First-principles data

Zr2RuPt3Si4 (P-4m2), neutral Ru on the Pt site (Ru_Pt) (4-fold site), pure-element reservoirs, 30-atom supercell
functional: SOGGA11
remark: doubtful: it includes the strain energy of another functional's geometry
defect formation enthalpy ΔH_f: 1.0 eV

Zn2Cr3AlSe8 (R-3m), neutral interstitial Cu (Cu_i), pure-element reservoirs, 28-atom supercell
functional: DFT-HSE06
remark: doubtful: it includes the strain energy of another functional's geometry
defect formation enthalpy ΔH_f: 1.4 eV